Calculated properties

DFT-r2SCAN predicts that B trapped at a vacancy of Ta in Ta2C [P-3m1] (B next to 1 C and 4 Ta) (remark: not checked against measurements) has a ZPE-uncorrected E_bind(B_i–vacancy) with attraction taken as positive of 1.39 eV and an E_b of interstitial B to the vacancy (with ZPE, E_b > 0 for attraction) of 1.43 eV.